Simulation summary

[TASK] S2Se2Te2Ti3 (P3m1): density of states within about 0.2 eV of the Fermi level = 0.298 states/eV per atom